At the r2SCAN level, an isolated Al solute atom in GaTi8N4 (space group I4/m) shows an Al solution enthalpy of -1.02 eV, a solution energy of Al at the solubility limit of -0.24 eV and a volume change per Al solute atom of 0.9 Å³.